First-principles data

With PBEsol, we obtain for Hf4PdPtNi2Si4 [Pm] an electron effective mass of 0.81 m0.
Calculations on Ba5N4 [Cmce] with PBEsol (remark: doubtful: the gap is so narrow that the bands may be inverted) yield an electron effective mass of 0.59 m0.
With PBEsol, we obtain for CsSnF3 (cesium tin fluoride) [R3c] (remark: doubtful) an electron effective mass of 1.03 m0.
Calculations on ordered ZnS0.25Se0.75 [Amm2] ([010] axis strained by -1.5%, remaining dimensions unchanged) with r2SCAN yield an electron effective mass of 0.15 m0.
Calculations on Cs2InBiI6 [R3] (under +2.25% shear between [1-100] and [0001]) with mTASK (remark: doubtful: the cells may differ in a second way, such as a distortion that only some of them made, so their differences needn't come from the stated change) yield an electron effective mass of 0.14 m0.
Calculations on CTe2 [Pbcn] (+2.4% biaxial strain in the (001) plane) with rVV10 (remark: doubtful) yield an electron effective mass of 0.71 m0.
Calculations on C4H10N4Se2 [P-1] (pressure: 4 GPa) with r2SCAN+rVV10 yield an electron effective mass of 2.15 m0.
With PBEsol+D3(BJ), we obtain for C10H6Cl2N2S2 [P-1] (pressure: 1 GPa) an electron effective mass of 0.74 m0.
Calculations on C12H4F4Cl2Se2 [P-1] (uniaxial [010] strain of -1.5%) with rVV10 (remark: doubtful) yield an electron effective mass of 5.56 m0.
With r2SCAN, we obtain for ordered Ba0.5Ca0.5Cu2O3 [P2_1/m] an electron effective mass of 1.08 m0.
With MS-PBEl, we obtain for Sc2O2Se [Immm] (remark: doubtful) an electron effective mass of 1.68 m0.
Calculations on InNbO4 (indium niobate) [P2/c] with r2SCAN (remark: doubtful) yield an electron effective mass of 1.16 m0.
With r2SCAN, we obtain for Rb2AgCuTe2 [P-6m2] (cell parameters taken from K2AgCuTe2) an electron effective mass of 0.13 m0.
With MS2, we obtain for SiSn [I-4] an electron effective mass of 0.26 m0.
With MGGAC, we obtain for As4Se2S3 [C2/c] an electron effective mass of 0.57 m0.
Calculations on SiC (silicon carbide) [P3m1] with MVS yield an electron effective mass of 0.35 m0. Experimentally, SiC (phase not stated) has an electron mass of 0.6 m_e (mean value).
With PBEsol, we obtain for ordered BaAu2SnSe0.5S2.5Te [P1] an electron effective mass of 0.53 m0.
With HISS, we obtain for Cu2MnTiS4 [Fmm2] (cell parameters taken from Cu2MnZrS4) an electron effective mass of 0.88 m0.
Calculations on ordered Hg0.125Mg0.875S0.75Se0.25 [P3m1] with r2SCAN+rVV10 yield an electron effective mass of 0.30 m0.
Calculations on BaRa2In3Si3H3 [R3] with r2SCAN yield an electron effective mass of 0.31 m0.
With HSE06, we obtain for Sc2LiAgTe4 [Ima2] an electron effective mass of 0.57 m0.
Calculations on Cd3BeSe4 [R3m] with SCAN yield an electron effective mass of 0.12 m0.
With PBEsol+D3(BJ), we obtain for BTe3O3F15 [P6_3/m] an electron effective mass of 1.69 m0.
Calculations on Ag2CdGeSSe3 [Aem2] with r2SCAN yield an electron effective mass of 0.08 m0.
With rMGGAC, we obtain for RbBrCl2 [R-3m] (-2% (0001) biaxial strain) an electron effective mass of 1.44 m0.
Calculations on Ba2CdB2O6 [R-3m] with r2SCAN+rVV10 yield an electron effective mass of 0.43 m0.
With PBEsol, we obtain for ScZrTaO6 [P-31c] an electron effective mass of 1.28 m0.
With PBEsol, we obtain for Ba2TlPCl2 [P-6m2] an electron effective mass of 0.37 m0.
Calculations on BAl4P4As [I-4] with TASK yield an electron effective mass of 0.32 m0.
With AM05, we obtain for K5AgO2Te [P4/mmm] an electron effective mass of 0.53 m0.
Calculations on CS2 (carbon disulfide) [Cmce] (pressure: 2 GPa) with PBEsol+D3 yield an electron effective mass of 0.77 m0.
Calculations on Cu2SiSe3 [Cc] (+2.25% (010) biaxial strain, out-of-plane dimension fixed) with r2SCAN yield an electron effective mass of 0.11 m0.